Ba4Ag in #125 / r²SCAN / E_form -0.05 eV atom⁻¹
Sc3GaN in #221, Cl interstitial / r²SCAN / binding energy of a single interstitial Cl atom -1.00 eV / volume change on inserting one Cl atom 17.9 Å³ / M_tot(host cell + one Cl atom) − M_tot(host cell) 0.00 Bohr magnetons
Zr3TlS in Cmcm, face: (0 1 0) / r2SCAN+rVV10 / surface energy of the most stable (010) termination 1.55 J m-2
CaGd4O7 in #2, C interstitial / r²SCAN (remark: with one O atom pushed out of its site) / binding energy of a single interstitial C atom -4.27 eV / volume change on inserting one C atom 6.9 Å³